Simulation summary

formula	space group	method	volume [Å³ per atom]
Zn7S4Te3	R3m	Stillinger-Weber (force field)	24